Simulation summary

* Mo in Im-3m, Si on Mo's site at the 1/2⟨111⟩ edge dislocation, Burgers vector 1/2⟨111⟩, line along ⟨112⟩, glide plane (110), one defect per 7.7 Å of line: PBEsol shortest bond length of Si at the dislocation core 2.44 angstrom, net charge of Si at the dislocation core from Löwdin population analysis -0.32 e, distance of the lowest-energy site from the dislocation core centre 0.7 angstrom, excess Voronoi volume of the lowest-energy site, evaluated in the undecorated dislocation core -3.3 %
* amorphous indium gallium zinc oxide with an atomic ratio of In:Ga:Zn = 4:2:3, In atom (bonded to 6 O at 2.10 to 2.39 Å), quenched structure 4, no defects: HSE06 on r2SCAN geometries (remark: such values missed their lab check, which had only other elements; a learned potential made the glass) quadrupole coupling constant C_Q of ¹¹⁵In -159 MHz
* W, complex of a single vacancy and a substitutional indium dopant, in the lowest-energy configuration along its migration path: r2SCAN (remark: the same calculation in PBEsol missed its lab check) trace of the relaxation volume tensor -2.3 Å3
* reaction SnF2(NH2)2(g) + e⁻ → SnF2(NH2)⁻(g) + NH2(g): B2GP-PLYP-D3(BJ)//ωB97X-D3(BJ) (remark: not checked against measurements) thermodynamic threshold energy at 0 K -0.20 eV
* gas-phase dissociation InMe(OAc) → In(OAc) + CH3: ωB97M-V//ωB97X-D3(BJ) (remark: not checked against measurements) 0 K bond dissociation energy 0.76 eV
* layered hexagonal (held flat) GaN with Sc on 4.17% of the cation sites, stress-free, one quasi-random Ga46Sc2N48 cell: HSE06 on r2SCAN+rVV10 geometries (remark: this method missed its lab check) calculated band-gap energy (counting any defect levels) 2.76 eV
* step MoF2* + H* → MoF* + HF* on the Si-terminated (112) facet of the tetragonal phase of MoSi2: RPBE//rev-vdW-DF2 (remark: this method puts whole depositions too far uphill; the surface itself rearranges) ΔEr (each adsorbed species calculated separately) -0.50 eV
* α-cristobalite SiO2(101) with 4.9 single silanols per nm², reaction O-Hf(NEtMe)3* + H2O + H2O → O-Hf(NEtMe)2(OH)* + HNEtMe + H2O (co-reactant's ligand exchange; following O-H* + Hf(NEtMe)4 → O-Hf(NEtMe)3* + HNEtMe; the grafted Hf is bonded to one O and one OH of the surface), 1.63 nm² cell: r2SCAN+rVV10 (remark: this method missed its lab check on barriers) Ea (relative to the adsorbed state) 0.35 eV, TS energy vs. separated reactants -0.98 eV, energy barrier of the reverse surface reaction, from adsorbed products 0.61 eV, overall energy barrier including desorption (largest rise from any state to a later one) 1.19 eV
* reaction [Sr(H2O)9]²⁺ + C6H4O2²⁻ ⇌ [Sr(C6H4O2)(H2O)6] + 3 H2O in aqueous solution, ligand, in any protonation state: catecholate: r2SCAN-D4/SMD//B3LYP-D4 with 12 explicit outer waters (remark: the same calculation in ωB97M-V/SMD missed its lab check; the method's mean absolute error on like measurements is 1.9 log units) log10 K_assoc at T = 25 °C 7.7
* H-covered Si(111), reaction Si2H6(g) + H* → SiH3* + SiH4(g) (exchange with a surface group; the molecule's Si atom gives one of its own H atoms to the leaving group, and takes the surface's) at a surface Si atom, 1.15 nm² cell: transition-state theory on ωB97M-V//r2SCAN+rVV10 (remark: not checked against measurements; a higher saddle may lie on the way) base-10 logarithm of the per-site rate (s⁻¹, per free site) of barrier crossing from the gas at 1 Torr and 400 °C -8.6, base-10 logarithm of the per-site rate (s⁻¹, per free site) of barrier crossing from the gas at 1 Torr and 600 °C -6.0, base-10 logarithm of the per-site rate (s⁻¹, per free site) of barrier crossing from the gas at 1 Torr and 800 °C -4.2, base-10 logarithm of the per-site rate (s⁻¹, per free site) of barrier crossing from the gas at 1 Torr and 1000 °C -3.0, log₁₀ of the first-order rate constant for reaction from the adsorbed state, in s⁻¹, at 400 °C -0.8, log₁₀ of the first-order rate constant for reaction from the adsorbed state, in s⁻¹, at 600 °C 2.1
* La2Zn5Pb in No. 63, DFT-r2SCAN optimised structure, a0 < c0 < b0: r2SCAN + spin-orbit coupling + Boltzmann transport with a constant mean free path (remark: the same calculation in r2SCAN missed its lab check; so anisotropic that a polycrystal's value can lie far from the mean) Hall carrier concentration nH at 295 K (from the magnitude of the mean RH) 2.20 ×10²² cm⁻³, μH(295 K) per nm of mean free path 1.03 cm²/Vs
* rutile TiO2 with 2 La for Ti and 1 Mo for Ti in 8 formula units, lowest arrangement found, stress-free, space group P1, the ideal rutile cell's axes a ≤ b: PBEsol (remark: the same calculation in PBEsol on the r2SCAN+rVV10 structure missed its lab check; the rutile cell is partly reconstructed) electronic contribution to the permittivity along a 5.12, high-frequency dielectric constant along b 5.03, high-frequency relative permittivity parallel to the c axis 5.37